Within DFT-HSE06, substitutional Ti on the Ni site at the NiSi(010)/Si(001) interface (impurity sheet density 1.69×10¹⁴ cm⁻²) (remark: another sort of site lies lower; an idealized interface; the same calculation in r2SCAN failed its lab check) is found to have an E_seg (relative to bulk NiSi) of -1.09 eV and a change in the conduction-band Schottky barrier with dopant segregation (doped − undoped) of 0.03 eV. Within DFT-r2SCAN, Au/InP(110) is found to have an interfacial energy of 0.51 J/m^2.